Ta4NbN5 (P-6m2, no. 187) by SevenNet-l3i5 (machine-learned potential) (remark: without LO-TO splitting) → ω_max(Γ) 681 cm-1
Ca2CdSO6 (R-3) by r2SCAN+D3(BJ)-ATM (remark: without LO-TO splitting) → ω_max(Γ) 772 cm-1
MgHg7SSe7 (P3m1, no. 156) by PET-MAD-S 1.6+D3(BJ) (machine-learned potential) (remark: without LO-TO splitting) → ω_max(Γ) 302 cm-1
B2BrI5 (Pm, no. 6) by optB88-vdW (remark: without LO-TO splitting) → ω_max(Γ) 718 cm-1
MgSiP2O8 (C2/m, no. 12) by PET-OMAD-S (machine-learned potential) (remark: without LO-TO splitting) → ω_max(Γ) 1223 cm-1
TaNbV3 (Cm, no. 8), external pressure of 3 GPa by SevenNet-0 (machine-learned potential) (remark: without LO-TO splitting) → ω_max(Γ) 229 cm-1
In7Sn2 (P-31m, no. 162), +0.8% (11-20) biaxial strain by r2SCAN (remark: without LO-TO splitting) → ω_max(Γ) 97 cm-1
MgY2ScAs (P4/mmm) by r2SCAN (remark: without LO-TO splitting) → ω_max(Γ) 375 cm-1
CsCaP (P4/nmm, no. 129) by PET-OMat-S (machine-learned potential) (remark: without LO-TO splitting) → ω_max(Γ) 232 cm-1
Co3Si (P63/mmc, no. 194), +3% biaxial strain parallel to (10-10), zero out-of-plane strain by r2SCAN (remark: without LO-TO splitting) → ω_max(Γ) 330 cm-1
La2MnSn (R3m) by r2SCAN (remark: not the ground state; without LO-TO splitting) → ω_max(Γ) 194 cm-1
Hg2SnSiAs4 (I-4, no. 82), +1% (001) biaxial strain by PET-MAD-S 1.6 (machine-learned potential) (remark: without LO-TO splitting) → ω_max(Γ) 353 cm-1
WPd3 (I4/mmm, no. 139), +1% strain applied along the [110] axis by EAM (force field) (remark: without LO-TO splitting) → ω_max(Γ) 195 cm-1
BaCaMgTe3 (Cmcm), +3% biaxial strain in the (100) plane, other dimensions held by PBEsol (remark: without LO-TO splitting) → ω_max(Γ) 270 cm-1
InGa3P2Sb2 (P3m1, no. 156), +3% (0001) biaxial strain by r2SCAN (remark: without LO-TO splitting) → ω_max(Γ) 339 cm-1
HfPt4Se9Te (P3m1, no. 156), +2.4% biaxial strain parallel to (0001), zero out-of-plane strain by rVV10 (remark: without LO-TO splitting) → ω_max(Γ) 206 cm-1